| Compound | Space group | Case | Method | Remark | Result |
|---|---|---|---|---|---|
| Ti5Si3 | P63/mcm | Ni on Ti's site, the lowest of the inequivalent sites | PBEsol on r2SCAN geometries | not checked against measurements; a lower electronic state may exist | solution energy (against bulk Ni and bulk Ti) 0.89 eV |
| Ge(100)-(2×1), with one OH and one H on each dimer, and every OH on the same side of the row | - | band of the torsion of OH bonded to Ge (the lower in wavenumber of 2 such; one mode per cell) at the reacting site after the step O-H* + SiMe3(NMe2) → O-SiMe3* + HNMe2, 1.3 nm² cell | rev-vdW-DF2 | not checked against measurements; the product may have lower forms | infrared intensity (per cell, field normal to the surface) 2.8 km/mol |
| Pt single atom + V_Se(top) in free-standing InSe monolayer | - | - | HSE06+rVV10 on r2SCAN+rVV10 geometries | the same calculation in r2SCAN+rVV10 missed its lab check | binding energy (at its deepest site, against the free atom, positive if bound) 7.00 eV; energy relative to the free atom (at the transition state for passing through) -3.69 eV |
| gaseous WCl2(NH2)⁻ | - | triplet, anion of: amidodichlorotungsten | ωB97M-V//ωB97X-D3(BJ) | a ground state's spin is unsure | electronic energy of the quintet relative to the triplet 0.04 eV |